DFT results

According to DD-PBE0 on HSE06 geometries, the Cd_In-Cd_In complex in cubic InP in F-43m, #216 (charge -1, spin 1/2, about C2v symmetry, nucleus: In with 4 P at 2.52 to 2.57 Å, 2.52 Å from the atom with the most spin, mean of 2 alike) (remark: probably depends on the cell's size; the isotropic part lacks core polarization) has an indium-115 isotropic HFC constant of -59.6 MHz and an axial hyperfine parameter b for indium-115 (with A∥ = a + 2b) of -1.31 MHz.
According to r2SCAN on HSE06 geometries, N on O's site next to Ti on In's site in bixbyite In2O3 in Ia-3 (charge +1, spin 1/2, on the In site with 6 O at a mean 2.19 Å, about C1 symmetry, nucleus: In with 5 O at 2.09 to 2.20 Å and 1 N at 2.50 Å, 2.5 Å from the atom with the most spin) (remark: this charge is never the stable one; the isotropic part lacks core polarization) has an indium-115 isotropic HFC constant of -221 MHz and an axial hyperfine parameter b for indium-115 (with A∥ = a + 2b) of 9.67 MHz.
According to PBEsol on HSE06 geometries, Li on Zn's site next to Zn on Ga's site in InGaZnO4 in P2/m (Ga and Zn ordered in rows, charge -1, spin 1/2, about C1 symmetry, nucleus: In with 6 O at 2.14 to 2.25 Å, 3.11 Å from the atom with the most spin) (remark: the isotropic part lacks core polarization) has an indium-115 isotropic HFC constant of -18.8 MHz and an axial hyperfine parameter b for indium-115 (with A∥ = a + 2b) of -0.23 MHz.
At the r2SCAN on HSE06 geometries level, the O_i-In_Ga complex in monoclinic Ga2O3 (charge -1, spin 1/2, on the Ga site with 6 O at a mean 2.00 Å, about C1 symmetry, nucleus: In with 7 O at 2.10 to 2.29 Å, part of the defect, 2.29 Å from the atom with the most spin) (remark: this charge is never the stable one; the isotropic part lacks core polarization) shows an indium-115 isotropic HFC constant of -149 MHz and an axial hyperfine parameter b for indium-115 (with A∥ = a + 2b) of -4.01 MHz.
At the DD-PBE0 on HSE06 geometries level, the In_Hf-In_Hf complex in monoclinic HfO2 in P21/c, #14 (charge -1, spin 1/2, about C1 symmetry, nucleus: In with 7 O at 2.11 to 2.31 Å, part of the defect, 2.19 Å from the atom with the most spin, mean of 2 alike) (remark: this charge is never the stable one; the isotropic part lacks core polarization) shows an indium-115 isotropic HFC constant of -69.7 MHz and an axial hyperfine parameter b for indium-115 (with A∥ = a + 2b) of -1.30 MHz.
At the HSE level, the V_Ga-In_Ga complex in wurtzite GaN in P63mc, #186 (charge -2, spin 1/2, about Cs symmetry, nucleus: In with 4 N at 2.07 to 2.17 Å, part of the defect, 2.07 Å from the atom with the most spin) (remark: the isotropic part lacks core polarization) shows an indium-115 isotropic HFC constant of -162 MHz and an axial hyperfine parameter b for indium-115 (with A∥ = a + 2b) of -3.31 MHz.